compound & case & functional & remark & core-level Zn 2p binding-energy shift (relative to its element's mean in the defect-free film) [eV] \\
\hline
low-density a-InGaZnO₄ (ρ = 5.53 g/cm³) & Zn atom (neighbours O at 1.89, 1.94, 2.02 and 2.06 Å; nearest metal In at 3.06 Å), pristine structure from quench run 4 & r2SCAN ΔSCF & not checked against measurements; a learned potential made the glass & 0.05 \\